Calculations on the reaction O-SiMe3* + H2O2 → O-SiMe2(OMe)* + H2O (oxidant's insertion; following O-H* + SiMe3(NMe2) → O-SiMe3* + HNMe2; the grafted Si is bonded to one O of the surface) on low-cristobalite SiO2(101) with 4.9 single silanol groups per square nanometre (surface supercell of 1.63 nm²) with ωB97M-V//r²SCAN+rVV10 (remark: not checked against measurements) yield an Ea (relative to the adsorbed state) of 2.06 eV, a saddle-point energy relative to the separated reactants of 1.39 eV and an activation energy of the reverse reaction starting from the adsorbed products of 5.71 eV. Calculations on the reaction Si2Cl6(g) + H* → SiCl3* + SiHCl3(g) (exchange with a surface group; the two bonds swap partners) at a surface Ge atom next to Si on H-terminated Si(001)-(2×1) (simulation cell of area 2.36 nm²) with HSE06-D3(BJ)//r²SCAN+rVV10 (remark: not checked against measurements; a lower path may exist) yield a forward barrier from the adsorbed state of 2.36 eV, a relative energy of the TS (separated reactants = 0) of 1.68 eV, an Ea,rev (from adsorbed products) of 2.90 eV and an overall ΔE‡ including the desorption step (greatest rise from any state to any that follows it) of 2.36 eV. With r²SCAN+rVV10, we obtain for the reaction SiH2Cl2(g) → SiHCl2* + H* (dissociative adsorption) at the two atoms of one dimer (bare Si and bare Si) on clean Si(001)-2x1 (surface supercell of 2.36 nm²) (remark: this method missed its lab check on barriers) an Ea (relative to the adsorbed state) of 0.16 eV, a saddle-point energy relative to the separated reactants of -0.25 eV, a barrier for the reverse reaction of 2.14 eV and a ΔE‡_overall, largest rise from any state to a subsequent one of 0.16 eV. With RPBE//r²SCAN+rVV10, we obtain for the etch step (*Ge)(*GeH)2GeF + HF(g) + HF(g) → (*Ge)(*GeH)GeF2 + *GeH2 + HF(g) (HF breaking the Ge-Ge chain bond, with a second HF as the proton's relay) on H-terminated Ge(110) (one H per surface Ge atom) (in-plane cell area of 1.36 nm²) (remark: r2SCAN+rVV10 missed its lab check on barriers) a forward barrier from the adsorbed state of 2.43 eV, a relative TS energy (separated reactants = 0) of 1.98 eV and a reverse barrier height measured from the adsorbed product state of 1.14 eV. With ωB97M-V//r²SCAN+rVV10, we obtain for the reaction Mo(cht)(CO)3 → Mo(cht)(CO)2* + CO (Mo(cht)(CO)3 = tricarbonyl(cycloheptatriene)molybdenum) on (0001) surface of β-Si3N4 with 6.0 OH and 6.0 NH groups per square nanometre (supercell area of 1.50 nm²) (remark: r2SCAN+rVV10 missed its lab check on barriers; a higher saddle may lie on the way; the slab has a lower form) an activation energy Ea referenced to the adsorbed state of 1.50 eV and an ETS − E(separated reactants) of 0.63 eV.